When Ag3SbF12 in P-1 is calculated with DFT-LDA, the theoretical widest gap in the density of states around EF is 1.096 eV and the theoretical occupied-unoccupied gap is 0.000 eV.

When SrZrO3 in C2/c, no. 15 is calculated with HSE, the lattice constant a is 11.17 Å, the lattice parameter b is 10.00 Å, the unit-cell parameter c is 5.563 Å, the density ρ is 4.859 g/cm^3, the mean nearest-neighbour (NN) spacing is 2.099 Å and the conventional unit-cell parameter β is 94.14 degrees. Measurements on SrZrO3 (Pnma) find a density of 5.52 g/cm³ (theoretical (X-ray) density, alternative report).

We ran OFR2 on LaZrNi2Ge2 in P-3m1, no. 164 and found that its mean density of states in a window of roughly ±0.2 eV centred on EF is 0.568 states/eV per atom.

We ran r²SCAN on N-site B (site 2 of 2) in Ti4AlN3 MAX phase (4.17% B) and found that its lattice constant a is 2.989 Å, its unit-cell parameter c is 23.40 Å, its average distance from the impurity site to the 6 nearest atoms is 2.120 Å and its relative variation of the volume per atom is 0.552 %.

When a (100) film of TlInSe (about 11 Å thick (on the ordered crystal's own axes), with Ag for the outermost Tl) is calculated with GGA-PBEsol, the valence band maximum below the vacuum level is 4.18 eV.

When a neutral Pt vacancy (site 2 of 4) in CaLa3Pt8 in R3m, no. 160 (48-atom cell, from the pure elements) is calculated with r²SCAN, the E_form is 2.53 eV.

When the neutral H interstitial in Sr2Pd4P3Sb in P-4m2, no. 115 (30-atom cell) is calculated with r²SCAN, the mean density of states in a window of roughly ±0.4 eV centred on EF is 0.430 states/eV per atom.

We ran r²SCAN on Cl-site Te in Ba2NCl in R-3m, no. 166 (1 in 7) and found that its total magnetic moment per cell is 1 μB and its largest atomic spin magnetic moment is 0.160 μB.

We ran r²SCAN on MoRu2Ni2 in Fmm2, no. 42 and found that its mean density of states in a window of roughly ±0.4 eV centred on EF is 1.191 states/eV per atom, its Hill shear modulus is 111.3 GPa, its Young's modulus (Voigt–Reuss–Hill average) is 294.1 GPa, its ν (Hill average) is 0.321, its polycrystalline longitudinal sound velocity is 6.241 km/s and its polycrystalline transverse sound velocity is 3.207 km/s.

We ran PET-OMat-S (machine-learned potential) on Rh5Ni4 in I4/mmm, no. 139 and found that its volume per atom is 12.7 Å³ per atom.

When O-site S (site 1 of 2) in RbCO2 in Pbam, no. 55 (1 in 16) is calculated with HSE, the theoretical widest gap in the density of states around EF is 3.768 eV and the theoretical occupied-unoccupied gap is 3.768 eV.

When Nb2RhAl3 in P63/mmc is calculated with TASK, the mean density of states in a window of roughly ±0.4 eV centred on EF is 0.534 states/eV per atom.

We ran HSE on Mn substituting for Ir in NaMgIrH6 in F-43m (1 in 4) (remark: doubtful) and found that its theoretical widest gap in the density of states around EF is 2.886 eV.

We ran r²SCAN on MnNi3 in P63/mmc, no. 194 and found that its formation energy per atom is -0.18 eV/atom.

When the (001) surface of HfPt2 in I4/mmm (13.0 Å film) is calculated with GGA-PBEsol, the surface energy is 1.93 J m⁻².

We ran r²SCAN on Zn substituting for Ni (site 2 of 3) in Fe2Pd3Ni3 in Pmmm (1 in 12) and found that its lattice constant a is 3.638 Å, its lattice parameter b is 3.773 Å, its unit-cell parameter c is 7.446 Å, its average distance from the impurity site to the 12 nearest atoms is 2.621 Å and its relative variation of the volume per atom is 0.666 %.